DFT results

amorphous HfO2 with 6.7 OH per nm², reaction O-[C3H9Si]* + HfCp(NMe2)3 → O-Hf(C5H5)(NMe2)2* + [C3H9Si]NMe2 (HfCp(NMe2)3 = (cyclopentadienyl)tris(dimethylamido)hafnium) at a full inhibitor layer of (dimethylamino)trimethylsilane (bound by SiMe3(NMe2) + H* → SiC3H9* + C2H7N; 2.5 per nm²), 1.19 nm² cell by rev-vdW-DF2//r2SCAN+rVV10 (remark: not checked against measurements; a higher saddle may lie on the way; from a constrained structure, not a true saddle; one patch of a glass that a learned potential made; the true top may be higher) -> transition-state energy (relative to the separated reactants) 1.97 eV, activation barrier (from the adsorbed state) 2.69 eV
amorphous SiO2 with 4.1 OH/nm², reaction O-H* + MoOCl4 → O-MoOCl3* + HCl at a full inhibitor layer of trimethoxy(propyl)silane (bound by Si(nPr)(OMe)3 + H* → SiC5H13O2* + CH4O; 2.8 per nm²), less one molecule per cell,, 1.45 nm² cell by rev-vdW-DF2//r2SCAN+rVV10 (remark: not checked against measurements; one patch of a glass that a learned potential made; the slab has a lower form) -> transition-state energy (relative to the separated reactants) -0.06 eV, activation barrier (from the adsorbed state) 0.80 eV, shift of the transition-state energy by the inhibitor (inhibited less uninhibited surface, each at its best site) 0.22 eV, reaction energy (from the separated reactants to the adsorbed products) -0.38 eV, reaction energy (from the separated reactants to the separated products) 0.27 eV
clean W(110), reaction AlMe3 → C3H8Al* + H* (by C-H scission; AlMe3 = trimethylaluminium) at a full inhibitor layer of acetic acid (bound by AcOH → C2H3O2* + ½ H2; 7.4 per nm²), less one molecule per cell,, 1.48 nm² cell by rev-vdW-DF2//r2SCAN+rVV10 (remark: not checked against measurements; the inhibitors move aside, over an unknown barrier) -> transition-state energy (relative to the separated reactants) 0.68 eV, activation barrier (from the adsorbed state) 0.69 eV, shift of the transition-state energy by the inhibitor (inhibited less uninhibited surface, each at its best site) 2.09 eV, reaction energy (from the separated reactants to the adsorbed products) 0.10 eV
clean Mo(110), reaction HfCl4 → HfCl3* + Cl* at a full inhibitor layer of bis(dimethylamino)dimethylsilane (bound by SiMe2(NMe2)2 → SiC6H17N2* + ½ H2; 2.0 per nm²), 1.54 nm² cell by optB88-vdW//r2SCAN+rVV10 (remark: not checked against measurements; the inhibitors move aside, over an unknown barrier; the top may be a constrained point on the way into the layer) -> transition-state energy (relative to the separated reactants) -0.01 eV, shift of the transition-state energy by the inhibitor (inhibited less uninhibited surface, each at its best site) 2.75 eV
bare TiN(100) surface, reaction [C6H6N]* + Zr(NMe2)4 → NMe2* + [C6H6N]Zr(NMe2)3 (Zr(NMe2)4 = tetrakis(dimethylamido)zirconium) at a full inhibitor layer of aniline (bound by aniline → C6H6N* + ½ H2; 4.5 per nm²), 1.78 nm² cell by optB88-vdW//r2SCAN+rVV10 (remark: not checked against measurements; from a constrained structure, not a true saddle) -> transition-state energy (relative to the separated reactants) 3.42 eV
amorphous TiO2 with 4.1 OH/nm², reaction O-[C5H13O2Si]* + MoO2Cl2 → O-MoOCl2(O[C5H13O2Si])* at a full inhibitor layer of trimethoxy(propyl)silane (bound by Si(nPr)(OMe)3 + H* → SiC5H13O2* + CH4O; 2.0 per nm²), less one molecule per cell,, 1.46 nm² cell by r2SCAN+rVV10 (remark: not checked against measurements; from a constrained structure, not a true saddle; one patch of a glass that a learned potential made) -> transition-state energy (relative to the separated reactants) -0.20 eV, activation barrier (from the adsorbed state) 1.04 eV
bare Ru(0001), reaction Ru(cymene)(chd) → C16H21Ru* + H* (by C-H scission; Ru(cymene)(chd) = (1,3-cyclohexadiene)(p-cymene)ruthenium) at a full inhibitor layer of aniline (bound by aniline → C6H6N* + ½ H2; 1.9 per nm²), less one molecule per cell,, 1.57 nm² cell by r2SCAN+rVV10 (remark: not checked against measurements; a higher saddle may lie on the way) -> transition-state energy (relative to the separated reactants) -2.28 eV, shift of the transition-state energy by the inhibitor (inhibited less uninhibited surface, each at its best site) 0.09 eV
clean Cu(111), reaction AlMe3 → AlMe2* + Me* (AlMe3 = trimethylaluminium) at a full inhibitor layer of acetic acid (bound by AcOH → C2H3O2* + ½ H2; 6.7 per nm²), less one molecule per cell,, 1.48 nm² cell by rev-vdW-DF2//r2SCAN+rVV10 (remark: not checked against measurements; from a constrained structure, not a true saddle; the inhibitors move aside, over an unknown barrier; the true top may be higher) -> transition-state energy (relative to the separated reactants) -0.06 eV, activation barrier (from the adsorbed state) 0.76 eV, shift of the transition-state energy by the inhibitor (inhibited less uninhibited surface, each at its best site) 0.50 eV
amorphous Si3N4 with 4.3 NH2 and 4.3 NH per nm², reaction [C2H3O2]* + HfCp(OMe)3 → OMe* + [C2H3O2]Hf(C5H5)(OMe)2 (HfCp(OMe)3 = (cyclopentadienyl)trimethoxohafnium) at a full inhibitor layer of acetic acid (bound by AcOH + NH2* → C2H3O2* + NH3; 4.3 per nm²), 1.16 nm² cell by r2SCAN+rVV10 (remark: not checked against measurements; a higher saddle may lie on the way; from a constrained structure, not a true saddle; its edge-sharing tetrahedra may be unusually reactive; one patch of a glass that a learned potential made; the slab has a lower form) -> transition-state energy (relative to the separated reactants) 0.54 eV, activation barrier (from the adsorbed state) 1.37 eV
hydroxylated monoclinic ZrO2 (-111) surface with a bridging OH density of 4.5 nm⁻², reaction O-H* + Mo(NMe2)4 → O-Mo(NMe2)3* + HNMe2 (Mo(NMe2)4 = tetrakis(dimethylamido)molybdenum), 1.33 nm² cell by rev-vdW-DF2//r2SCAN+rVV10 (remark: r2SCAN+rVV10 missed its lab check on barriers; a lower path may exist; its electronic state is in doubt) -> transition-state energy (relative to the separated reactants) -0.58 eV
amorphous MgSiO3, reaction Si-O + HF → Si-F + H-O of one molecule with one Si-O bond, at one 1.59 Å bond picked for a low transition state, with the attacked Si bonded to 4 O, and the leaving O to 1 Si and 2 Mg at angles of 90° and 135° to the bond by r2SCAN on r2SCAN+rVV10 geometries (remark: barely checked against measurements; a learned potential made the glass; other bonds change too; probably about 0.2 eV too low, to judge by coupled cluster on molecules; the search is unsure in glasses with a metal; the highest of 2 saddles; the attacked bond doesn't fully break; counted from a lower form of the glass) -> transition-state energy (relative to the free gas and the empty glass) -0.15 eV
amorphous Al2O3 with 7.2 OH per nm², reaction MoCl5 → MoCl4* + Cl* at a full inhibitor layer of (dimethylamino)dimethyl(octyl)silane (bound by SiMe2(nOct)(NMe2) + H* → SiC10H23* + C2H7N; 2.7 per nm²), less one molecule per cell,, 1.11 nm² cell by r2SCAN+rVV10 (remark: not checked against measurements; energies may be too low, as the slab itself rearranged; from a constrained structure, not a true saddle; one patch of a glass that a learned potential made; the slab has a lower form; the top may be a constrained point on the way into the layer) -> transition-state energy (relative to the separated reactants) -0.61 eV, shift of the transition-state energy by the inhibitor (inhibited less uninhibited surface, each at its best site) 1.15 eV
OSG (SiCOH) with two methyl groups per three Si atoms (modeled as Si27C18O45H54), reaction Si-O + NH3 → Si-NH2 + H-O of one molecule with one Si-O bond, at one 1.61 Å bond picked as typical, with the attacked Si bonded to 4 O, and the leaving O to 2 Si at an angle of 139° to the bond by PBE0-D3(BJ) on r2SCAN+rVV10 geometries (remark: barely checked against measurements; the glass is a bond-switching model; probably about 0.2 eV too low, to judge by coupled cluster on molecules) -> transition-state energy (relative to the free gas and the empty glass) 1.75 eV, activation barrier (from the molecule's lowest state beside the bond) 1.92 eV
amorphous MoO3 slab with a surface OH density of 4.1 per nm², modeling the native oxide on molybdenum, reaction [C4H9S]* + MoO2Cl2 → Cl* + [C4H9S]MoO2Cl at a full inhibitor layer of butanethiol (bound by BuSH + OH* → C4H9S* + H2O; 4.1 per nm²), less one molecule per cell,, 1.46 nm² cell by optB88-vdW//r2SCAN+rVV10 (remark: not checked against measurements; from a constrained structure, not a true saddle; one patch of a glass that a learned potential made) -> transition-state energy (relative to the separated reactants) 0.12 eV, activation barrier (from the adsorbed state) 1.19 eV
amorphous Ta2O5 with 4.7 OH per nm², reaction O-H* + MoO2Cl2 → O-MoOCl2(OH)* at a full inhibitor layer of acetic acid (bound by AcOH + OH* → C2H3O2* + H2O; 3.9 per nm²), less one molecule per cell,, 1.27 nm² cell by optB88-vdW//r2SCAN+rVV10 (remark: not checked against measurements; from a constrained structure, not a true saddle; one patch of a glass that a learned potential made; the slab has a lower form) -> transition-state energy (relative to the separated reactants) -0.19 eV, activation barrier (from the adsorbed state) 1.56 eV, shift of the transition-state energy by the inhibitor (inhibited less uninhibited surface, each at its best site) 1.35 eV
dimerized Si(100)-(2×1) surface saturated with one H atom per dimer atom, reaction Si-H* + Mo(PhEt)2 → Si-Mo(PhEt)(PhEt·H)* (Mo(PhEt)2 = bis(ethylbenzene)molybdenum), 1.18 nm² cell by HSE06-D3(BJ)//r2SCAN+rVV10 (remark: r2SCAN+rVV10 missed its lab check on barriers; a lower path may exist; a structure isn't fully relaxed; crowded by its periodic images; the saddle may be that of another motion) -> transition-state energy (relative to the separated reactants) 0.62 eV
Cu2O(100) with 5.6 bridging OH per 100 Å² (model for the native oxide on copper), reaction O-H* + MoOF4 → O-MoF4(OH)*, 1.43 nm² cell by rev-vdW-DF2//r2SCAN+rVV10 (remark: r2SCAN+rVV10 missed its lab check on barriers) -> transition-state energy (relative to the separated reactants) -0.15 eV
Cl-terminated Si(001)-(2×1), reaction SiH2(g) + Cl* → SiH2Cl* (insertion in a surface bond) at a surface Ge atom next to Si, 2.36 nm² cell by r2SCAN+rVV10 (remark: not checked against measurements; a higher saddle may lie on the way; a lower path may exist; a structure isn't fully relaxed) -> transition-state energy (relative to the separated reactants) -0.79 eV